Simulation summary

LuYOsAu [F-43m] by PET-MAD-S 1.6 (machine-learned potential) → lowest zone-centre optic mode frequency (negative when imaginary) 88.36 cm^-1
NbAlBa2O6 [Fm-3m] by r2SCAN+rVV10 → lowest zone-centre optic mode frequency (negative when imaginary) 141.9 cm^-1
TiVSi2 [Pmmm] by LDA → lowest zone-centre optic mode frequency (negative when imaginary) 86.56 cm^-1
rutile-type ZrO2 by PET-MAD-S 1.6 (machine-learned potential) → lowest zone-centre optic mode frequency (negative when imaginary) 110.2 cm^-1
Li2PCl5 [I4/m] by SevenNet-l3i5 (machine-learned potential) → lowest zone-centre optic mode frequency (negative when imaginary) -338.4 cm^-1
Fe2Ni [Fm-3m] by PBEsol → lowest zone-centre optic mode frequency (negative when imaginary) 197.7 cm^-1
WTa [Cmmm] by PET-OMAD-S (machine-learned potential) → lowest zone-centre optic mode frequency (negative when imaginary) 125.4 cm^-1
ordered Ga0.5Al0.5Sb [P3m1], (10-10) biaxial strain, ε = -1.5% by PBEsol → lowest zone-centre optic mode frequency (negative when imaginary) 29.71 cm^-1
ordered GaTe0.5Se0.5, ultrathin sheet by PBEsol → lowest zone-centre optic mode frequency (negative when imaginary) 47.90 cm^-1
Ta2NbN3 [R32], +1.6% biaxial strain in the (10-10) plane by PBEsol → lowest zone-centre optic mode frequency (negative when imaginary) 211.7 cm^-1
ordered In0.5Ga0.5Sb [P3m1] by PBE → lowest zone-centre optic mode frequency (negative when imaginary) 32.99 cm^-1
Pb2HfTiO6 [P4/mmm] by PBEsol → lowest zone-centre optic mode frequency (negative when imaginary) -195.4 cm^-1
CuTa [P4/mmm] by PET-OMat-S (machine-learned potential) → lowest zone-centre optic mode frequency (negative when imaginary) 159.7 cm^-1
α-PbO2 [Pbcn], (100) biaxial strain, ε = +2% by LDA (remark: doubtful: it relaxed to a cell whose proportions differ from the given one's by over 8%) → lowest zone-centre optic mode frequency (negative when imaginary) 57.54 cm^-1
ordered Ge0.75Si0.25 [P3m1], (0001) biaxial strain, ε = +0.75% by GFN1-xTB (tight binding) → lowest zone-centre optic mode frequency (negative when imaginary) 42.73 cm^-1
GeSb2Se4 [I-4m2] by r2SCAN → lowest zone-centre optic mode frequency (negative when imaginary) -142.0 cm^-1